{"compound": "a free-standing (100) film of 7 cation layers cut from rock salt (Fm-3m) MgO", "system": "3×3 cell, bare, doped with 1 Zn for Mg per 79 Å² cell, dopants in the outermost cation layer", "method": "LDA on r²SCAN+rVV10 geometries", "remark": "not checked against measurements", "solution energy (taking up wurtzite ZnO and giving off rock-salt MgO) [eV per Zn]": -0.020, "vacuum-level step change ΔΔE_vac (doped minus undoped, dopant side minus opposite side) [eV]": 0.08}